zinc-blende magnesium selenide, holes by PBEsol on HSE06 bands with spin–orbit coupling -> density of states mass of all valleys at 300 K 2.1 m_e, effective density of states at 300 K 7.9 ×10¹⁹ per cm³, modelled Seebeck coefficient at 1e18 per cm3 at 300 K 540 μV/K, modelled highest power factor at 300 K 5.8 μW/(cm K²), electronic permittivity 4.20, static permittivity 6.7
orthorhombic germanium monosulfide (Pnma, no. 62), electron carriers by PBEsol on HSE06 bands with spin–orbit coupling -> density of states mass of all valleys at 300 K 1.5 m_e, effective density of states at 300 K 4.4 ×10¹⁹ per cm³, modelled Seebeck coefficient at 1e18 per cm3 at 300 K -510 μV/K, modelled highest power factor at 300 K 12 μW/(cm K²), electronic permittivity 10.8, static permittivity 18.7
wurtzite cadmium sulfide, holes by PBEsol on HSE06 bands with spin–orbit coupling -> density of states mass of all valleys at 300 K 1.4 m_e, effective density of states at 300 K 4.1 ×10¹⁹ per cm³, modelled Seebeck coefficient at 1e18 per cm3 at 300 K 530 μV/K, modelled highest power factor at 300 K 9.4 μW/(cm K²), electronic permittivity 5.30, static permittivity 8.8
chalcopyrite magnesium germanium phosphide, holes by PBEsol on HSE06 bands with spin–orbit coupling -> density of states mass of all valleys at 300 K 0.44 m_e, effective density of states at 300 K 0.72 ×10¹⁹ per cm³, modelled Seebeck coefficient at 1e18 per cm3 at 300 K 340 μV/K, modelled highest power factor at 300 K 11 μW/(cm K²), electronic permittivity 8.40, static permittivity 10.8
wurtzite boron phosphide (P6_3mc, no. 186), holes by PBEsol on HSE06 bands with spin–orbit coupling -> density of states mass of all valleys at 300 K 0.50 m_e, effective density of states at 300 K 0.88 ×10¹⁹ per cm³, modelled Seebeck coefficient at 1e18 per cm3 at 300 K 360 μV/K, modelled highest power factor at 300 K 80 μW/(cm K²), electronic permittivity 8.30, static permittivity 8.4
Mg3CdTe4 (P-43m), holes by PBEsol on HSE06 bands with spin–orbit coupling -> density of states mass of all valleys at 300 K 1.3 m_e, effective density of states at 300 K 3.6 ×10¹⁹ per cm³, modelled Seebeck coefficient at 1e18 per cm3 at 300 K 490 μV/K, modelled highest power factor at 300 K 7.5 μW/(cm K²), electronic permittivity 5.40, static permittivity 7.9
gallium aluminum nitride GaAl7N8 (Cm, no. 8), electron carriers by PBEsol on HSE06 bands -> density of states mass of all valleys at 300 K 0.30 m_e, effective density of states at 300 K 0.41 ×10¹⁹ per cm³, modelled Seebeck coefficient at 1e18 per cm3 at 300 K -310 μV/K, modelled highest power factor at 300 K 20 μW/(cm K²), electronic permittivity 4.20, static permittivity 8.2
cristobalite-like germanium diselenide (I-42d, no. 122), electron carriers by PBEsol on HSE06 bands with spin–orbit coupling -> density of states mass of all valleys at 300 K 1.1 m_e, effective density of states at 300 K 2.7 ×10¹⁹ per cm³, modelled Seebeck coefficient at 1e18 per cm3 at 300 K -470 μV/K, modelled highest power factor at 300 K 5.6 μW/(cm K²), electronic permittivity 6.80, static permittivity 10.7
chalcopyrite AgAlSe2 (I-42d), electrons by PBEsol on HSE06 bands -> density of states mass of all valleys at 300 K 0.17 m_e, effective density of states at 300 K 0.17 ×10¹⁹ per cm³, modelled Seebeck coefficient at 1e18 per cm3 at 300 K -240 μV/K, modelled highest power factor at 300 K 6.0 μW/(cm K²), electronic permittivity 5.90, static permittivity 8.4
calcium stannate (R-3, no. 148), holes by PBEsol on HSE06 bands (remark: The power factor isn't converged with the carriers' mesh of wavevectors; At their thermal speed the carriers would travel less than 0.5 nm between collisions, so transport in bands, which the calculation assumes, doesn't hold) -> density of states mass of all valleys at 300 K 17 m_e, effective density of states at 300 K 180 ×10¹⁹ per cm³, modelled Seebeck coefficient at 1e18 per cm3 at 300 K 790 μV/K, modelled highest power factor at 300 K 11 μW/(cm K²), electronic permittivity 3.50, static permittivity 10.9
Zn8TeSe7 (F-43m, no. 216), holes by PBEsol on HSE06 bands with spin–orbit coupling -> density of states mass of all valleys at 300 K 0.92 m_e, effective density of states at 300 K 2.2 ×10¹⁹ per cm³, modelled Seebeck coefficient at 1e18 per cm3 at 300 K 440 μV/K, modelled highest power factor at 300 K 9.2 μW/(cm K²), electronic permittivity 6.40, static permittivity 9.5
B3 beryllium sulfide, electron carriers by PBEsol on HSE06 bands -> density of states mass of all valleys at 300 K 0.82 m_e, effective density of states at 300 K 1.9 ×10¹⁹ per cm³, modelled Seebeck coefficient at 1e18 per cm3 at 300 K -420 μV/K, modelled highest power factor at 300 K 49 μW/(cm K²), electronic permittivity 4.80, static permittivity 6.8
HZO (P-1, no. 2), holes by PBEsol on HSE06 bands -> density of states mass of all valleys at 300 K 3.6 m_e, effective density of states at 300 K 17 ×10¹⁹ per cm³, modelled Seebeck coefficient at 1e18 per cm3 at 300 K 610 μV/K, modelled highest power factor at 300 K 4.1 μW/(cm K²), electronic permittivity 4.40, static permittivity 19.7
ferroelectric lithium tantalate (R3c, no. 161), electron carriers by PBEsol on HSE06 bands with spin–orbit coupling -> density of states mass of all valleys at 300 K 2.8 m_e, effective density of states at 300 K 12 ×10¹⁹ per cm³, modelled Seebeck coefficient at 1e18 per cm3 at 300 K -570 μV/K, modelled highest power factor at 300 K 5.3 μW/(cm K²), electronic permittivity 4.30, static permittivity 37.4
Al2SbAs (P-4m2, no. 115), electron carriers by PBEsol on HSE06 bands -> density of states mass of all valleys at 300 K 0.20 m_e, effective density of states at 300 K 0.23 ×10¹⁹ per cm³, modelled Seebeck coefficient at 1e18 per cm3 at 300 K -240 μV/K, modelled highest power factor at 300 K 16 μW/(cm K²), electronic permittivity 9.40, static permittivity 11.1
luzonite Ga3AlAs4, holes by PBEsol on HSE06 bands with spin–orbit coupling -> density of states mass of all valleys at 300 K 0.67 m_e, effective density of states at 300 K 1.4 ×10¹⁹ per cm³, modelled Seebeck coefficient at 1e18 per cm3 at 300 K 390 μV/K, modelled highest power factor at 300 K 21 μW/(cm K²), electronic permittivity 10.4, static permittivity 12.4